Crystal & Case & Method & Remark & ⁷¹Ga quadrupole coupling constant (C_Q) [MHz] \\
\hline
InGaZnO$_{4}$ in a low-density amorphous state at 5.24 g/cm³ & Ga atom (bonded to 4 O at 1.82 to 1.88 Å), no defects, quench #8 & r2SCAN with semicore states & such values missed their lab check; a learned potential made the glass; the sign means little, as η is near 1 & -8.9 \\